First-principles data

Formula, Symmetry, Case, Theory, Remark, Result
TaNb2Cr2Mo, "Cmmm, no. 65", (010) plane strained biaxially by +2.4%, TM, -, DOS near EF (about ±0.2 eV) 0.836 states/eV per atom; energy relative to the unstrained structure 17.20 meV/atom; ⟨σ∥⟩ (tension positive) 7.311 GPa
NiCo2Si2, "P3m1, no. 156", -, DFT-PBEsol, -, DOS near EF (about ±0.2 eV) 0.756 states/eV per atom; Hill-averaged shear modulus GH 87.14 GPa; E_VRH 230.4 GPa; C11 352.9 GPa; C12 189.9 GPa; C13 106.0 GPa
ZrTiTa2Mo6, Amm2, -, OFR2, -, DOS near EF (about ±0.2 eV) 0.873 states/eV per atom
LaPd4Zn, Cmmm, -4.5% biaxial strain in the (100) plane, AM05, -, DOS near EF (about ±0.2 eV) 0.368 states/eV per atom
V3Mo, "Fm-3m, no. 225", -, DFT (r2SCAN), -, DOS near EF (about ±0.2 eV) 1.400 states/eV per atom; mean Fermi velocity ⟨vF⟩ 4.268 10⁵ m/s; free-carrier plasma energy averaged over all directions 7.846 eV; orientation-averaged ρλ product 4.213 10⁻¹⁶ Ω m²
Sc3C2, P-3m1, at 5 GPa, r2SCAN+rVV10, -, DOS near EF (about ±0.2 eV) 0.529 states/eV per atom
V8Pd, "I4/mmm, no. 139", at a pressure of 4.5 GPa, MS-PBEl, -, DOS near EF (about ±0.2 eV) 1.002 states/eV per atom
HfZrMo2Si2, "Cm, no. 8", -, rMS-RPBEl, -, DOS near EF (about ±0.2 eV) 0.562 states/eV per atom
Ga3NPSb, "P3m1, no. 156", at a pressure of 4 GPa, HSEsol, -, DOS near EF (about ±0.2 eV) 0.077 states/eV per atom
Co2HfSi2, "I4/mmm, no. 139", -, vdW-DF3-opt2, -, DOS near EF (about ±0.2 eV) 0.537 states/eV per atom
Mg2PbSiBi4, "I-4, no. 82", -, rVV10, -, DOS near EF (about ±0.2 eV) 0.100 states/eV per atom
W4C3, "R3m, no. 160", -, DFT-PBEsol, -, DOS near EF (about ±0.2 eV) 0.470 states/eV per atom; Hill-averaged shear modulus GH 122.2 GPa; E_VRH 330.2 GPa; C11 536.9 GPa; C12 247.8 GPa; C13 306.6 GPa
Ti2VAlN2, "Imm2, no. 44", -, DFT-PBEsol, "doubtful: the average over energy may be far from the value at the Fermi level itself, and can even change the other way", DOS near EF (about ±0.2 eV) 0.615 states/eV per atom
HfCuIn, P63/mmc, -, hybrid DFT (HSE06), -, DOS near EF (about ±0.2 eV) 0.565 states/eV per atom
ε-tantalum mononitride, "P-62m, no. 189", at a pressure of 8 GPa, vdW-DF3-opt2, -, DOS near EF (about ±0.2 eV) 0.095 states/eV per atom
BaZnIn3, I-4m2, -, DFT (LDA), -, DOS near EF (about ±0.2 eV) 0.371 states/eV per atom
VMnIn, "I4mm, no. 107", -, SCAN+rVV10, -, DOS near EF (about ±0.2 eV) 0.920 states/eV per atom; mean Fermi velocity ⟨vF⟩ 2.553 10⁵ m/s
Ti2TaSb, "P4/mmm, no. 123", -, DFT (LDA), -, DOS near EF (about ±0.2 eV) 0.702 states/eV per atom; mean Fermi velocity ⟨vF⟩ 3.456 10⁵ m/s
VInO2, R-3m, -, DFT (r2SCAN), -, DOS near EF (about ±0.2 eV) 0.520 states/eV per atom; mean Fermi velocity ⟨vF⟩ 1.790 10⁵ m/s; spin polarisation near the Fermi level 78.82 %; largest atomic spin magnetic moment 1.553 μ_B
TiTaNb2W4, "C2/m, no. 12", -, DFT-PBEsol, -, DOS near EF (about ±0.2 eV) 0.975 states/eV per atom; Hill-averaged shear modulus GH 69.02 GPa; E_VRH 189.1 GPa; Voigt-Reuss-Hill Poisson ratio ν_VRH 0.370; polycrystalline longitudinal sound velocity 4.765 km/s; aggregate shear-wave velocity VS 2.167 km/s
WVGe2Si2, "Cm, no. 8", -, HSE12s+SOC, -, DOS near EF (about ±0.2 eV) 0.281 states/eV per atom
ZrVB4, "Immm, no. 71", -, DFT (LDA), -, DOS near EF (about ±0.2 eV) 0.391 states/eV per atom
LaMg, Cmcm, on the lattice of LaIn, DFT (r2SCAN), -, DOS near EF (about ±0.2 eV) 1.933 states/eV per atom; mean Fermi velocity ⟨vF⟩ 2.172 10⁵ m/s; free-carrier plasma energy averaged over all directions 3.264 eV; orientation-averaged ρλ product 13.29 10⁻¹⁶ Ω m²
SrNiAuCd, R3m, -, r2SCAN+SOC, -, DOS near EF (about ±0.2 eV) 0.453 states/eV per atom; mean Fermi velocity ⟨vF⟩ 5.310 10⁵ m/s
Nb2Os, "P-3m1, no. 164", -, WC, -, DOS near EF (about ±0.2 eV) 0.446 states/eV per atom
Ge3Sn, "C2/m, no. 12", -, DFT-PBEsol, -, DOS near EF (about ±0.2 eV) 0.044 states/eV per atom
Ir2Cu3Al3, P-62m, -, DFT (r2SCAN), -, DOS near EF (about ±0.2 eV) 0.260 states/eV per atom
YPt2Si2, "I4/mmm, no. 139", -, DFT (LDA), -, DOS near EF (about ±0.2 eV) 0.604 states/eV per atom
TiMoN2, I41/amd, -, DFT (LDA), -, DOS near EF (about ±0.2 eV) 0.609 states/eV per atom
Au5Se, "P-62m, no. 189", -, vdW-DF2, -, DOS near EF (about ±0.2 eV) 0.220 states/eV per atom
L11 PdPt, R-3m, -, DFT (r2SCAN), -, DOS near EF (about ±0.2 eV) 1.803 states/eV per atom; mean Fermi velocity ⟨vF⟩ 3.519 10⁵ m/s; free-carrier plasma energy averaged over all directions 7.657 eV; in-plane Drude plasma frequency 7.911 eV; c-axis unscreened plasma energy 7.121 eV; orientation-averaged ρλ product 4.520 10⁻¹⁶ Ω m²
CaIr2C2, "Fddd, no. 70", -, optB88-vdW, -, DOS near EF (about ±0.2 eV) 0.455 states/eV per atom